Calculated properties

| compound | system | theory | remark | solute segregation energy, referenced to a substitutional site in bulk NiSi (negative values favour segregation) [eV] |
|---|---|---|---|---|
| phosphorus substituted for silicon at the (101) twin boundary in MnP-structured NiSi | Si substitutional site, 2.6 Å off the boundary plane, 1 solute/1.01 nm² | DFT (r2SCAN) | not checked against measurements | -0.20 |